Computed values

compound, space group, functional, result
ZrScY2P4, No. 10, r2SCAN, mean atoms-in-molecules (AIM) charge on Y 1.80 e; mean atoms-in-molecules (AIM) charge on Sc 1.71 e; mean atoms-in-molecules (AIM) charge on Zr 1.87 e; mean atoms-in-molecules (AIM) charge on P -1.80 e
VTi2Zr, No. 123, r2SCAN, mean combined spin moment of each V atom and the polarization it induces 3.21 μB
Ra2Cu3O4Br2, I4/mmm, r²SCAN+U, mean atoms-in-molecules (AIM) charge on Ra 1.62 e; mean atoms-in-molecules (AIM) charge on Cu 1.10 e; mean atoms-in-molecules (AIM) charge on O -1.23 e; mean atoms-in-molecules (AIM) charge on Br -0.81 e
AgSe2, No. 12, r²SCAN+rVV10, atomic volume 23 Å³/atom